DFT results

At the PBEsol level, the CaF2-type NiSi2 (111) surface (18.7 Å film) shows an electronic DOS in a window of about ±0.2 eV centered on the Fermi energy of 0.313 states/eV per atom.
At the WC level, WMo6 in C2/m shows an electronic DOS in a window of about ±0.2 eV centered on the Fermi energy of 0.615 states/eV per atom.
At the LDA level, the (111) surface of AuCu3-type YSn3 in Pm-3m (10.7 Å film) (remark: doubtful) shows an electronic DOS in a window of about ±0.2 eV centered on the Fermi energy of 0.456 states/eV per atom.
At the PBEsol level, the (001) surface of SrRuO3 in Pnma (8.3 Å film) shows an electronic DOS in a window of about ±0.2 eV centered on the Fermi energy of 0.858 states/eV per atom.
At the LDA level, the (11-20) surface of TiWC in P3m1 (7.5 Å film) shows an electronic DOS in a window of about ±0.2 eV centered on the Fermi energy of 0.822 states/eV per atom.
According to rev-vdW-DF2, a 2D slab of Hf3SSe2Te3 in Cm (1 layer) has an electronic DOS in a window of about ±0.2 eV centered on the Fermi energy of 0.220 states/eV per atom.
According to rev-vdW-DF2, the WGeSi (110) surface in I4mm (6.9 Å film) has an electronic DOS in a window of about ±0.2 eV centered on the Fermi energy of 0.676 states/eV per atom.
At the AM05 level, a film, in (110) orientation, of Ca (about 14 Å thick, with Sr for the outermost Ca) shows an electronic DOS in a window of about ±0.2 eV centered on the Fermi energy of 1.430 states/eV per atom.
At the LDA level, the ZrGe (001) surface in Fm-3m (16.2 Å film) shows an electronic DOS in a window of about ±0.2 eV centered on the Fermi energy of 0.212 states/eV per atom.
According to LDA, Ti2GeSi3 in C2 has an electronic DOS in a window of about ±0.2 eV centered on the Fermi energy of 0.363 states/eV per atom.
At the vdW-DF2 level, a (100)-oriented surface of cuprostibite (Cu2Sb) (9.9 Å film) shows an electronic DOS in a window of about ±0.2 eV centered on the Fermi energy of 0.285 states/eV per atom.
According to PBE, the W3GeSi5 (010) surface in Fmm2 (6.9 Å film) has an electronic DOS in a window of about ±0.2 eV centered on the Fermi energy of 0.704 states/eV per atom.
At the r2SCAN level, a film, in (10-10) orientation, of RuAl2 (about 15 Å thick ({211} on the underlying cubic axes)) (remark: doubtful) shows an electronic DOS in a window of about ±0.2 eV centered on the Fermi energy of 0.526 states/eV per atom.
According to r2SCAN, the (11-20) surface of TiCrC2 in R-3m (5.9 Å film) (remark: doubtful) has an electronic DOS in a window of about ±0.2 eV centered on the Fermi energy of 0.540 states/eV per atom.
According to PBE, Co2Cu in P-3m1 has an electronic DOS in a window of about ±0.2 eV centered on the Fermi energy of 0.688 states/eV per atom, a mean Fermi velocity ⟨vF⟩ of 3.962 10⁵ m/s, a spin polarisation of the electronic states near the Fermi level of -53.23 % and a maximum local spin moment of 1.600 μ_B.
At the PBE level, a film, in (100) orientation, of MnFeGe4 (about 9 Å thick, with Si for the outermost Ge) shows an electronic DOS in a window of about ±0.2 eV centered on the Fermi energy of 0.609 states/eV per atom, a spin polarisation of the electronic states near the Fermi level of -21.21 % and a maximum local spin moment of 2.183 μ_B.
According to r2SCAN, the LaNiBN (001) surface in P4/nmm (7.5 Å film) has an electronic DOS in a window of about ±0.2 eV centered on the Fermi energy of 0.593 states/eV per atom.
According to PBEsol, the (10-10) surface of CoAl in R-3m (6.2 Å film) has an electronic DOS in a window of about ±0.2 eV centered on the Fermi energy of 0.987 states/eV per atom, a spin polarisation of the electronic states near the Fermi level of -31.26 % and a maximum local spin moment of 1.026 μ_B.
At the WC level, face-centered cubic Li shows an electronic DOS in a window of about ±0.2 eV centered on the Fermi energy of 0.496 states/eV per atom and a mean Fermi velocity ⟨vF⟩ of 7.994 10⁵ m/s.
At the PBE+D3 level, CuSnO2 in P4mm shows an electronic DOS in a window of about ±0.2 eV centered on the Fermi energy of 0.318 states/eV per atom and a mean Fermi velocity ⟨vF⟩ of 4.127 10⁵ m/s.
According to PBEsol, the Ba2Ni5Ge4 (100) surface in C2/m (16.2 Å film) (remark: doubtful) has an electronic DOS in a window of about ±0.2 eV centered on the Fermi energy of 0.552 states/eV per atom.
According to PBE+D3, the (11-20) surface of BaSi2 in P6/mmm (4.1 Å film) has an electronic DOS in a window of about ±0.2 eV centered on the Fermi energy of 0.368 states/eV per atom.
According to PBE, the (010) surface of TiGe2 in Immm (5.3 Å film) has an electronic DOS in a window of about ±0.2 eV centered on the Fermi energy of 0.725 states/eV per atom.
At the PBE level, TaWMo in I4mm shows an electronic DOS in a window of about ±0.2 eV centered on the Fermi energy of 0.383 states/eV per atom and a mean Fermi velocity ⟨vF⟩ of 8.115 10⁵ m/s.